Calculated properties

crystal & case & theory & remark & d$_{min}$(N–Al) [Å] & maximum N–Al bond length [Å] \\
\hline
AlN(0001) with 75% F coverage relative to the top-layer Al sites & surface N atom (bonded to 4 Al; 2.5 Å below the surface's top heavy atom; one of 5 alike) & r2SCAN+rVV10 & the slab has an unscreened polarization field & 1.82 & 1.87 \\